[PW6B95-D3(BJ)//ωB97X-D3(BJ)] the gas-phase protolysis SiI(OCH3)3 + HI → SiI2(OCH3)2 + CH3OH: ΔH of reaction at 298 K = 37.7 kJ mol⁻¹
[r²SCAN with half a core hole] a-GaZnO (Ga:Zn = 1:1), O atom (of a hydroxyl; neighbours Ga at 1.89 Å (which has 4 O), Zn at 2.01 Å (4 O), Zn at 2.25 Å (4 O); H at 1.011 Å; 1.01 Å from the defect) at interstitial H (charge +1; as a hydroxyl; nearest metals Ga at 2.3 Å, Zn at 2.4 Å, Zn at 2.5 Å, Ga at 2.7 Å and Ga at 2.8 Å) (remark: such values missed their lab check; a learned potential made the glass): change in oxygen K-edge X-ray absorption onset energy from that of the same atom without the defect = 1.75 eV, O K-edge XAS spectral centroid relative to that of the same atom in the absence of the defect = 1.44 eV
[ωB97M-V/SMD//B3LYP-D4 with no outer waters] [Ru(C4H3O6)(OH)(H2O)2] (solvent: water), octahedral, triplet, ligand bound by 1 alcohol O and 2 carboxyl O, protonated at alcohol O; ligand, in any protonation state: L-tartrate: WBI for Ru–O (ligand alcohol donor) = 0.80, minimum WBI of the Ru–O bonds to the ligand's carboxyl donor atoms = 0.40, maximum bond order (Wiberg) between Ru and a coordinated carboxyl O = 0.52, Wiberg bond order of the Ru–hydroxide bond = 0.81, smallest WBI between Ru and a coordinated water molecule = 0.27, Ru–H₂O Wiberg bond order (highest value) = 0.30
[DFT-r2SCAN] θ-aluminum(III) oxide, nearest-neighbor Mg_Al–Hf_Al pair, global-minimum configuration found for each charge state (remark: not checked against measurements): relaxation volume ΔV_rel of the 0 charge state = 15.6 Å³, formation energy sensitivity to equibiaxial tensile strain in the (001) plane for the defect with charge 0, ∂E_form/∂ε = -303 meV/%, strain derivative of the defect formation energy under uniaxial tension along [100], charge state 0 = -75 meV/%
[r²SCAN+rVV10//rev-vdW-DF2] atomic O adsorbed on Ir(111) precovered with 2.5 Me-amd per nm², 1.61 nm² cell, Me-amd: N,N'-dimethylacetamidinate (remark: the same calculation in rev-vdW-DF2 missed its lab check on clean surfaces; the clean surface's cell may differ in width): adsorption energy relative to that on the clean surface (positive = destabilized) = -0.05 eV
[r²SCAN+rVV10] wurtzite Al0.67Sc0.33N (0001) film on a Mo(110) bottom contact and under an Al(111) top contact, electrodes shorted, 8 cation planes thick, ordered alloy with zigzag chains of the rarer cation, bcc Mo and fcc Al strained to fit the film, abrupt single-domain model, polarized toward the top interface (remark: not checked against measurements): zero-field surface-normal polarization of the local structure at mid-thickness (layered hexagonal P6₃/mmc phase taken as P = 0) = 107.0 μC cm⁻², electric displacement field at the center of the film = 107.2 μC cm⁻², relative change in out-of-plane lattice spacing from bulk to film center at the same in-plane lattice = 0.2 %, avg. out-of-plane polar cation–anion offset (bulk) = 0.50 angstrom
[rev-vdW-DF2] β-Si3N4(10-10) with 4.5 NH2 and 4.5 NH per nm², band of the twist of NH2 bonded to Hf and Si (mixed with the wag of NH2 bonded to Hf and Si; one mode per cell) at the reacting site after the step N-H* + HfCl4 → N-HfCl3* + HCl, 1.3 nm² cell (remark: not checked against measurements; the product may have lower forms): IR band intensity per simulation cell (electric field along the surface normal) = 22 km/mol
[transition-state theory on rev-vdW-DF2//r²SCAN+rVV10] hydroxylated bixbyite In2O3(111) (3.4 bridging OH nm⁻²), reaction O-Sn(tBu)(NMe2)2* + H2O → O-Sn(tBu)(NMe2)(OH)* + HNMe2 (co-reactant's ligand exchange; following O-H* + Sn(tBu)(NMe2)3 → O-Sn(tBu)(NMe2)2* + HNMe2; the grafted Sn is bonded to one O of the surface), slab model with a 1.78 nm² lateral cell (remark: r2SCAN+rVV10 missed its lab check on barriers; a higher saddle may lie on the way): common logarithm of the barrier-crossing frequency per free site, in s⁻¹, from the gas at 1 Torr and 100 °C = -0.4, common logarithm of the barrier-crossing frequency per free site, in s⁻¹, from the gas at 1 Torr and 200 °C = 0.1, common logarithm of the barrier-crossing frequency per free site, in s⁻¹, from the gas at 1 Torr and 300 °C = 0.5, common logarithm of the barrier-crossing frequency per free site, in s⁻¹, from the gas at 1 Torr and 400 °C = 0.8, log₁₀ of the first-order rate constant for reaction from the adsorbed state, in s⁻¹, at 100 °C = 0.6, log₁₀ of the first-order rate constant for reaction from the adsorbed state, in s⁻¹, at 200 °C = 3.1
[HSE06 ΔSCF on r²SCAN+rVV10 geometries] Si(100)-(2×1), with one OH and one H on each dimer, and every OH on the same side of the row, C atom (in a molecule with no bond to the surface; bonded to 2 H, N and C) of intact adsorbed BuNH2, coverage 0.85 per nm² (remark: the surface is metastable, as it has a lower form): E_B(C 1s) (adsorbate-free surface E_vac = 0, calibrated to one experimental line) = 290.46 eV
[LDA on r²SCAN+rVV10 geometries] Ta(111)/wz-Al0.86Sc0.14N(0001)/Ta(111) heterostructure under short-circuit conditions, thickness 8 cation layers, zigzag-chain ordering of the minority cation, bcc-Ta strained to the film's in-plane lattice, single domain, abrupt interfaces (remark: the same calculation in HSE06 missed its lab check; an electrode reconstructed): n-type Schottky barrier with polarisation pointing away from the interface = 1.34 eV, φ_Bn at the interface where P points from the film into the electrode = 1.22 eV, φ_Bp at the interface where P points from the electrode into the film = 1.86 eV, p-type Schottky barrier with polarisation pointing towards the interface = 1.98 eV
[DFT-r2SCAN] germanium in No. 227, substitutional Cr on the Ge site at the 30° Shockley partial dislocation, Burgers vector 1/6⟨112⟩, line along ⟨110⟩, glide plane (111), core structure: glide set, with its core atoms paired along the line, one defect per 16.1 Å of line (remark: not checked against measurements): (0/-1) transition level above the bulk valence band maximum for the defect in bulk material = 0.32 eV
[B3LYP-D4/C-PCM with no outer waters] aqueous [Mn(C4H3O6)(H2O)3]⁻, octahedral, sextet, ligand bound by 1 alcohol O and 2 carboxyl O, protonated at alcohol O; ligand, in any protonation state: L-tartrate: O–H bond length for the most positively charged H = 0.971 angstrom, zero-point energy (ZPE) = 394.0 kJ mol⁻¹, co-ordination number of the manganese centre = 6
[TASK on r²SCAN geometries] F-43m ZnTe containing 5.6×10²⁰ cm⁻³ of Cu_Zn defects (3.12% of Zn sites), without spin-orbit coupling, r2SCAN+rVV10 cell size and shape kept as before doping, periodically spaced neutral dopants (remark: not checked against measurements): Cu character of the CBM = 0.4 %, conduction band edge spin splitting (minority minus majority) = 0.000 eV
[DFT-r2SCAN] SiC in P63mc, S on C's site at the Si core of the basal 90° Shockley partial, 4H polytype, Burgers vector 1/3⟨1-100⟩, line along ⟨11-20⟩, glide plane (0001), core structure: glide set, with the single-period reconstruction, one defect per 12.3 Å of line: nearest-neighbour distance of S in the bulk, charge state +2 = 2.18 angstrom, Löwdin charge of S in the bulk, charge state +2 = 0.00 e
[r²SCAN+rVV10//rev-vdW-DF2] O2 on Ru(10-15) in the presence of preadsorbed Cp (1.8 × 10¹⁴ cm⁻²), slab area 1.69 × 10⁻¹⁴ cm² per cell (remark: the same calculation in rev-vdW-DF2 missed its lab check on clean surfaces; the program warned about an electronic state; an adsorbed state may be short-lived; only a state on top of the layer, and a chemisorbed one may have been missed; it may split as it lands): E_ad (negative = bound) = -0.22 eV
[r²SCAN on r²SCAN+rVV10 geometries] ZnO(0001) (wurtzite, hydroxylated, 5.6 bridging OH/nm²), adsorbed product of the step O-InMe(dmp)* + H2O → O-In(OH)(dmp)* + CH4 (earlier: InMe2(dmp) binds at O-H and loses Me as CH4; dmp = 3-dimethylaminopropyl), surface coverage 0.92 nm⁻² (remark: the slab has an unscreened polarization field; the product may have lower forms): change in vacuum level on adsorption (after minus before) = 0.71 eV
[DFT-r2SCAN] amorphous Ga-Zn oxide (Ga:Zn = 5:1), Ga atom (bonded to 5 O; 3.22 Å from the defect) at interstitial H (charge -1; as a hydroxyl; nearest metals Zn at 2.3 Å, Ga at 2.3 Å, Ga at 2.4 Å, Ga at 2.7 Å and Ga at 3.0 Å) (remark: not checked against measurements; a learned potential made the glass; metals trap two of the electrons; includes a lasting rearrangement of the glass; without the cell's charged background, about 0.2 eV higher per unit of positive charge; with the core hole its sign may differ): initial-state Ga 1s core-level shift (CLS) from the mean Ga binding energy in the defect-free film = -0.14 eV, ΔE_B(Ga 1s, initial state) with respect to the same site in the defect-free cell = 0.10 eV
[DFT-r2SCAN] CuAl2 in I4/mcm, C16 structure, in shear on (110) along [001], other stresses relaxed: strain perpendicular to the slip plane at a shear strain of 1.4% = 0.0 %, strain perpendicular to the slip plane at a shear strain of 3.5% = 0.2 %, strain perpendicular to the slip plane at a shear strain of 7% = 0.8 %, strain perpendicular to the slip plane at a shear strain of 10.5% = 1.5 %, strain perpendicular to the slip plane at a shear strain of 14% = 2.1 %, strain perpendicular to the slip plane at a shear strain of 17.5% = 2.9 %
[r²SCAN+rVV10] slab model of the monoclinic ZrO2 (-111) surface (P21/c, free-standing, 6 cation layers), Nd-doped in the first subsurface cation layer, 2 Nd on Zr sites and 1 oxygen vacancy per 44 Å², unpassivated (remark: not checked against measurements; includes a move of the O vacancy to the surface): average bond-vector change from doping in cation layer 1, counting from the doped side = 0.80 angstrom, average bond-vector change from doping in cation layer 2, counting from the doped side = 0.58 angstrom, average bond-vector change from doping in cation layer 3, counting from the doped side = 0.22 angstrom, average bond-vector change from doping in cation layer 4, counting from the doped side = 0.11 angstrom, average bond-vector change from doping in cation layer 5, counting from the doped side = 0.06 angstrom, average bond-vector change from doping in cation layer 6, counting from the doped side = 0.04 angstrom
[DD-r²SCAN] hafnium zirconate in No. 7, N_i defect, net spin moment: 1 μB for charge -2, 0 μB for charge -3 (remark: one charge is never the lowest (negative U); the same atoms are lower as another defect; such values missed their lab check): vertical emission energy for recombination of a conduction band electron with the defect in charge state -2 = 1.45 eV, optical ionization energy (vertical) for electron detrapping from charge -3 = 4.67 eV
[r²SCAN+rVV10//rev-vdW-DF2] RuF5 adsorbed on an aluminum-terminated RuAl(100) slab precovered with 11.2 fluorine atoms per nm², slab area 1.07 × 10⁻¹⁴ cm² per cell (remark: the same calculation in rev-vdW-DF2 missed its lab check on clean surfaces; the surface itself rearranges; the layer rearranges into a higher form than its reference, and a lower one may exist): E_ad (negative = bound) = -5.92 eV
[rev-vdW-DF2] splitting of surface-bound SiH2Cl2 into adsorbed SiH2Cl and one chlorine adatom on the silicon-terminated (110) face of Mo3Si precovered with 7.4 bromine atoms per square nanometer, slab area 1.35 × 10⁻¹⁴ cm² per cell (remark: not checked against measurements): energy change of the surface reaction, each species adsorbed on its own = 1.27 eV
[rev-vdW-DF2] antiparallel bilayer of GaSe-type InS sliding from AbbA BaaB to AbbA CbbC stacking, bottom-up stacking notation, uppercase anions (remark: not checked against measurements): lattice constant a (taken from the isolated layer and kept fixed) = 3.880 angstrom, peak interlayer shear stress (out of AbbA CbbC stacking) = 365 MPa
[rev-vdW-DF2] surface reaction CH3OH_ads → CH2OH_ads + H_ads on Mo(110) with 3.6 × 10¹⁴ cm⁻² of preadsorbed PF3, slab area 1.12 × 10⁻¹⁴ cm² per cell (remark: not checked against measurements): energy change of the surface reaction, each species adsorbed on its own = -0.43 eV
[LAK with a full core hole on r²SCAN geometries] amorphous Ga-Zn oxide (Ga:Zn = 2:1), O atom (neighbours Ga at 1.85 Å (which has 4 O), Ga at 1.94 Å (5 O), Ga at 1.99 Å (4 O), Ga at 2.25 Å (5 O)), defect-free, quenched sample 4, 1 eV broadening, energy scale calibrated to ZnO's measured peak (remark: not checked against measurements; a learned potential made the glass): peak absorption cross section at the oxygen K edge (1st peak out of 3) = 1.30 Mb, O K-edge absorption cross section at the 2nd of 3 peaks = 0.97 Mb, oxygen K-edge X-ray absorption cross section at peak 3 of 3 = 0.90 Mb
[DFT-HSE06] β-gallium sesquioxide, nearest-neighbor V_O–Al_Ga pair, mean bond lengths 2.00 Å to the 6 O neighbours of the Ga site and 2.01 Å to the 4 Ga neighbours of the O site, net magnetization 0 μB at charge +2 and 1 μB at charge +1, metastable configuration of charge +1 (remark: one charge is never the lowest (negative U); it has rearranged away from the named sites; the pair isn't bound at some charges; such values missed their lab check): Franck–Condon shift d_FC in charge state +2, from the geometry of charge state +1 = 1.05 eV, S (q = +2, from the q = +1 geometry) = 31, effective mode energy in charge state +2, one-dimensional +2/+1 configuration coordinate = 28 meV, effective mode energy in charge state +1, one-dimensional +2/+1 configuration coordinate = 22 meV
[G0W0@ωB97X-D3(BJ)//ωB97X-D3(BJ)] gaseous Rh(CO)(PMe3), name: carbonyl(trimethylphosphine)rhodium (remark: not checked against measurements): vertical ionization energy from occupied level 7 (counted from the HOMO, degenerate levels as one) = 8.9 eV, vertical ionization energy from occupied level 8 (counted from the HOMO, degenerate levels as one) = 10.1 eV, vertical ionization energy from occupied level 9 (counted from the HOMO, degenerate levels as one) = 12.3 eV, vertical ionization energy from occupied level 10 (counted from the HOMO, degenerate levels as one) = 14.2 eV, vertical ionization energy from occupied level 11 (counted from the HOMO, degenerate levels as one) = 14.6 eV, vertical ionization energy from occupied level 12 (counted from the HOMO, degenerate levels as one) = 14.7 eV
[HISS] monoclinic zirconium(IV) oxide in No. 14, As_O defect, on O bonded to 3 Zr at 2.09 Å on average, magnetization 1 μB per cell at charge 0 and 0 μB per cell at charge -1 (remark: it has rearranged away from the named sites; one charge is never the lowest (negative U); such barriers missed their lab check, and real ones can be far lower): ΔE_b for electron capture, q = 0 (classical, from potential energy curves along the configuration coordinate) = 0.37 eV, non-radiative electron-capture barrier by Marcus theory, starting from charge state 0 = 0.37 eV
[r²SCAN ΔSCF] a-In–Ga–Zn–O with cation ratio In:Ga:Zn = 3:1:1, In atom (neighbours O at 2.10, 2.12, 2.22, 2.29 and 2.33 Å; H at 1.90 Å; nearest metal In at 3.25 Å; 1.9 Å from the defect) at interstitial H (charge -1; as H on metal; nearest metals In at 1.9 Å, In at 2.0 Å, Zn at 2.7 Å, Ga at 2.9 Å and In at 3.4 Å) (remark: not checked against measurements; a learned potential made the glass; usually not the lowest form at this charge; without the cell's charged background, about 0.2 eV higher per unit of positive charge): XPS chemical shift ΔE_b of the In 3d level relative to its mean in the defect-free film = -0.30 eV
[r²SCAN ΔSCF on HSE06 geometries] amorphous HfO2 on an amorphous InGa3Zn2O8 substrate, O atom (bonded to 1 Ga at 1.98 Å and 3 Hf at 2.19 to 2.35 Å; 2.2 Å from the defect's centre; 1.4 Å into the amorphous HfO2 from the interface) at an O vacancy (charge +2; 2.0 Å into the amorphous HfO2 from the interface) in a stack (remark: atoms' shifts narrowly missed their lab check; one small model of the interface): O 1s CLS vs. mean BE inside defect-free a-HfO2 = 1.18 eV
[HSE06-D3(BJ)//r²SCAN+rVV10] H-covered Si(001)-2×1, strained by −1.5% in its plane, neutral Bi atom on Si's site, 2.29 nm² cell (remark: r2SCAN+rVV10 missed its lab check; its electronic state is in doubt): E_seg, 9th → 2nd layer (negative if favorable) = -0.15 eV, third-layer segregation energy between the dimer rows, referenced to the ninth layer, negative if favourable = -0.09 eV, segregation energy from the ninth to the third atomic layer (under a dimer row), negative if favourable = 0.14 eV, E_seg(9→4), inter-row site, negative = favourable = -0.13 eV, energy of the atom in the fourth layer under a dimer row relative to the ninth layer = 0.20 eV, segregation energy to the 6th atomic layer from the 9th (negative = energetically favored) = 0.01 eV
[LC-ωPBE-D3(BJ)/SMD//B3LYP-D4] reaction Si(OH)3-OSn(OH)3 + H2O (aqueous Si–O cleavage, Sn silicate cluster model), associative reaction in pure water with 3 more waters included explicitly (remark: this method missed its lab check; the change with temperature is unreliable; the metal has fewer neighbors than in many solids, so may react far more easily than its film; the metal may hold too few waters; forms with a further bridge, which can be much lower, were left out): log10 of the pseudo-first-order Eyring rate constant per bond in s⁻¹ at 80 °C in pure water = 3.9, log10 of the pseudo-first-order Eyring rate constant per bond in s⁻¹ at 160 °C in pure water = 5.6